DFT results

Compound; System; Functional; Remark; Result
wurtzite GaN alloyed with Sr and Zr at 25% and 25% of the cation sites, respectively; zero stress, one Ga24Sr12Zr12N48 special quasirandom structure (SQS); r²SCAN+rVV10; -; "V/N_cation 28.54 Å^3; lattice parameter ratio c/a 1.532; average internal cell parameter u, in units of c 0.3946"
wurtzite AlN alloyed with Ca and Hf at 25% and 25% of the cation sites, respectively; unstressed, one Al24Ca12Hf12N48 SQS, uniform polarity inversion across the flat-layer hexagonal state; r²SCAN+rVV10; -; "volume per cation site at the transition state 24.87 Å^3; axial ratio c/a at the transition state 1.258; calculated bandgap (at the transition state) 1.34 eV"
In-doped wurtzite Al0.83Sc0.17N with In on 12.5% of cation sites; zero stress, one Al34Sc8In6N48 special quasirandom structure (SQS); r²SCAN+rVV10; -; "V/N_cation 23.04 Å^3; lattice parameter ratio c/a 1.581; average internal cell parameter u, in units of c 0.3854"
polar orthorhombic (Pca21) Hf0.5Zr0.5O2 with Gd on 6.25% of the cation sites and compensating vacancies on 1.56% of the O sites; (111) thin film under -1% biaxial strain, one quasirandom Hf15Zr15Gd2O63 supercell; r²SCAN+rVV10; -; "V/N_cation 33.59 Å^3; average anion off-centring along the polar direction, relative to the fluorite sites 0.278 Å; average in-plane normal stress, (σ1 + σ2)/2, tension positive -3.6 GPa"
polar orthorhombic (Pca21) Hf0.5Zr0.5O2 with Ge on 6.25% of the cation sites; (111) film biaxially strained by 0%, one Hf15Zr15Ge2O64 SQS, P reversal in 32 f.u., lowest path found, path unconstrained; r²SCAN+rVV10; the saddle is unconfirmed; "volume per cation site at the transition state 33.51 Å^3; calculated bandgap (at the transition state) 4.59 eV"
tetragonal (P42/nmc) Hf0.5Zr0.5O2 with Ba on 3.12% of the cation sites and compensating vacancies on 1.56% of the O sites; clamped to the polar phase's (001) plane at +3% biaxial strain, in its own lowest orientation, one quasi-random Zr16Hf15BaO63 cell; r²SCAN+rVV10; the tetragonal cell is distorted, and is tetragonal only on average; "V/N_cation 35.68 Å^3; average in-plane normal stress, (σ1 + σ2)/2, tension positive 8.2 GPa"
polar orthorhombic (Pca21) Hf0.5Zr0.5O2 with Y on 6.25% of the cation sites and compensating vacancies on 1.56% of the O sites; (111) film biaxially strained by +2%, one Hf15Zr15Y2O63 SQS, P reversal in 32 f.u., lowest path found, path unconstrained; r²SCAN+rVV10; -; "volume per cation site at the transition state 34.33 Å^3; calculated bandgap (at the transition state) 4.16 eV"
Sc-doped wurtzite AlN with Sc on 16.7% of cation sites; (0001) film biaxially strained by -3%, one Al40Sc8N48 SQS, P reversal in 48 f.u., lowest path found, path unconstrained; r²SCAN+rVV10; -; "volume per cation site at the transition state 21.76 Å^3; axial ratio c/a at the transition state 1.712; calculated bandgap (at the transition state) 3.97 eV"
P21/c monoclinic phase of Hf0.5Zr0.5O2 with Ca dopants at 3.12% of cation sites and charge-neutralizing O vacancies at 1.56% of sites; epitaxial constraint: polar phase (111), biaxial strain -1%, orientation of lowest energy for this phase, 1 SQS, Zr16Hf15CaO63; r²SCAN+rVV10; the monoclinic phase is strongly distorted; "V/N_cation 34.89 Å^3; average in-plane normal stress, (σ1 + σ2)/2, tension positive 0.2 GPa"
polar orthorhombic (Pca21) ZrO2 with Ce on 6.25% of the cation sites; (111) film biaxially strained by +3%, one Zr30Ce2O64 SQS, P reversal in 32 f.u., lowest path found, path unconstrained; r²SCAN+rVV10; -; "volume per cation site at the transition state 35.29 Å^3; calculated bandgap (at the transition state) 2.45 eV"
polar orthorhombic (Pca21) ZrO2 with La on 6.25% of the cation sites and compensating vacancies on 1.56% of the O sites; (111) thin film under 0% biaxial strain, one quasirandom Zr30La2O63 supercell; r²SCAN+rVV10; -; "V/N_cation 34.59 Å^3; average anion off-centring along the polar direction, relative to the fluorite sites 0.275 Å; average in-plane normal stress, (σ1 + σ2)/2, tension positive 0.2 GPa"
wurtzite AlN alloyed with Ca and Hf at 8.33% and 8.33% of the cation sites, respectively; fully relaxed, one Al40Ca4Hf4N48 SQS, lowest unconstrained polarization switching pathway found for 48 f.u.; r²SCAN+rVV10; -; "volume per cation site at the transition state 22.74 Å^3; axial ratio c/a at the transition state 1.574; calculated bandgap (at the transition state) 3.10 eV"
Al0.67Sc0.33N:Ge with compensating cation vacancies, layered hexagonal with the layers fixed flat, cation-site fractions 12.5% Ge and 4.17% vacant; zero stress, one Al24Sc16Ge6N48 special quasirandom structure (SQS); r²SCAN+rVV10; -; "V/N_cation 22.07 Å^3; lattice parameter ratio c/a 1.254"
non-polar orthorhombic (Pbcn) Hf0.5Zr0.5O2; clamped to the polar phase's (111) plane at +3% biaxial strain, in its own lowest orientation, one quasi-random Hf16Zr16O64 cell; r²SCAN+rVV10; -; "V/N_cation 36.55 Å^3; average in-plane normal stress, (σ1 + σ2)/2, tension positive 3.2 GPa"
polar orthorhombic (space group No. 29) Hf0.5Zr0.5O2 co-substituted with Gd (6.25% of cation sites) and Ce (3.12% of cation sites) plus compensating O-site vacancies (1.56% of O sites); no applied stress, one quasirandom Zr15Hf14Gd2CeO63 supercell, single-domain homogeneous reversal by way of the T phase (P4_2/nmc); r²SCAN+rVV10; 4f levels left out; "volume per cation site at the transition state 34.15 Å^3; calculated bandgap (at the transition state) 2.47 eV"
wurtzite AlN with Dy on 4.17% of the cation sites; stress-free, one quasi-random Al46Dy2N48 cell, uniform polarization reversal through the layered hexagonal structure; r²SCAN+rVV10; 4f levels left out; "volume per cation site at the transition state 20.13 Å^3; axial ratio c/a at the transition state 1.291; calculated bandgap (at the transition state) 3.65 eV"
wurtzite Al0.75Sc0.25N with Ca on 4.17% of the cation sites and Zr on 4.17% of the cation sites; stress-free, one quasi-random Al32Sc12Zr2Ca2N48 cell, uniform polarization reversal through the layered hexagonal structure; r²SCAN+rVV10; -; "volume per cation site at the transition state 22.30 Å^3; axial ratio c/a at the transition state 1.285; calculated bandgap (at the transition state) 2.10 eV"
layered hexagonal (held flat) GaN with Zn on 8.33% of the cation sites and Ti on 8.33% of the cation sites; stress-free, one quasi-random Ga40Zn4Ti4N48 cell; r²SCAN+rVV10; -; "V/N_cation 22.28 Å^3; lattice parameter ratio c/a 1.406"
silicon-doped tetragonal-phase HfO2 (P42/nmc), doping level 6.25% of cation sites; epitaxial constraint: polar phase (001), biaxial strain -2%, orientation of lowest energy for this phase, 1 SQS, Hf30Si2O64; r²SCAN+rVV10; the tetragonal cell is distorted, and is tetragonal only on average; "V/N_cation 32.91 Å^3; average in-plane normal stress, (σ1 + σ2)/2, tension positive -2.5 GPa"
GaN in the wurtzite structure; (0001) film, in-plane biaxial strain +1%, best (lowest) unconstrained path found for reversing P in 48 f.u.; r²SCAN+rVV10; -; "volume per cation site at the transition state 23.32 Å^3; axial ratio c/a at the transition state 1.630; calculated bandgap (at the transition state) 2.14 eV"
Y-doped layered hexagonal GaN (16.7% of cation sites, layers held flat); in-plane lattice fixed to that of wurtzite (0001) at +3% biaxial strain, one Ga40Y8N48 special quasirandom structure; r²SCAN+rVV10; -; "V/N_cation 23.91 Å^3; lattice parameter ratio c/a 1.426; average in-plane normal stress, (σ1 + σ2)/2, tension positive -3.7 GPa"
Sc-doped wurtzite AlN with Sc on 8.33% of cation sites; (0001)-oriented film at -2% epitaxial strain, biaxial, one Al44Sc4N48 special quasirandom structure, uniform switching through the hexagonal layered (h-BN-type) phase; r²SCAN+rVV10; -; "volume per cation site at the transition state 18.60 Å^3; axial ratio c/a at the transition state 1.472; calculated bandgap (at the transition state) 3.08 eV"
polar orthorhombic (Pca21) HfO2 with Ba on 3.12% of the cation sites and compensating vacancies on 1.56% of the O sites; (111) film at +2% biaxial strain, one quasi-random Hf31BaO63 cell, uniform polarization reversal with oxygen crossing the cation planes, through Pbcm; r²SCAN+rVV10; -; "volume per cation site at the transition state 33.63 Å^3; calculated bandgap (at the transition state) 4.06 eV"
orthorhombic (oIII, Pca2_1) Hf0.5Zr0.5O2 with 1.56% of its oxygen sites left vacant without charge compensation; -2% biaxially strained (001) film, disorder represented by a single Hf16Zr16O63 SQS, concerted polarization flip, polar and spacer layers exchanging roles; r²SCAN+rVV10; -; "volume per cation site at the transition state 32.60 Å^3; calculated bandgap (at the transition state) 1.67 eV"
t-phase (P42/nmc) HfO2 with Sn dopants on 6.25% of cation sites and non-charge-compensating vacancies on 3.12% of O sites; zero stress, one Hf30Sn2O62 special quasirandom structure (SQS); r²SCAN+rVV10; -; V/N_cation 33.22 Å^3
polar orthorhombic HfO2 (space group Pca2₁); (001)-oriented film, -3% biaxial strain; r²SCAN+rVV10; -; "V/N_cation 31.78 Å^3; average anion off-centring along the polar direction, relative to the fluorite sites 0.307 Å; average in-plane normal stress, (σ1 + σ2)/2, tension positive -16.5 GPa"
polar orthorhombic (space group No. 29) ZrO2 co-substituted with Gd (6.25% of cation sites) and Ga (6.25% of cation sites) plus compensating O-site vacancies (3.12% of O sites); zero stress, one Zr28Gd2Ga2O62 special quasirandom structure (SQS); r²SCAN+rVV10; -; "V/N_cation 34.22 Å^3; average anion off-centring along the polar direction, relative to the fluorite sites 0.240 Å"
(Li, Zr)-codoped GaN in the rocksalt structure (2.08% and 4.17% of cation sites, respectively); zero stress, one Ga45Zr2LiN48 special quasirandom structure (SQS); r²SCAN+rVV10; -; V/N_cation 18.98 Å^3
tetragonal (P42/nmc) Hf0.75Zr0.25O2 with Sr on 6.25% of the cation sites and compensating vacancies on 3.12% of the O sites; stress-free, one quasi-random Hf23Zr7Sr2O62 cell; r²SCAN+rVV10; the tetragonal cell is distorted, and is tetragonal only on average; V/N_cation 33.64 Å^3
polar orthorhombic (Pca21) ZrO2 with Ga on 6.25% of the cation sites and F on 3.12% of the anion sites; stress-free, one quasi-random Zr30Ga2O62F2 cell, lowest unconstrained path found for polarization reversal in 32 formula units; r²SCAN+rVV10; -; "volume per cation site at the transition state 34.01 Å^3; calculated bandgap (at the transition state) 4.46 eV"
tetragonal P42/nmc phase of Hf0.5Zr0.5O2 with La (12.5% of cation sites) and Ti (6.25% of cation sites), charge-balanced by vacancies on 3.12% of the O sublattice; zero stress, one Hf13Zr13La4Ti2O62 special quasirandom structure (SQS); r²SCAN+rVV10; the tetragonal cell is distorted, and is tetragonal only on average; V/N_cation 34.42 Å^3
NaCl-type Al0.83Sc0.17N with Lu substituting 16.7% of the cations; zero stress, one Al32Sc8Lu8N48 special quasirandom structure (SQS); r²SCAN+rVV10; -; V/N_cation 19.44 Å^3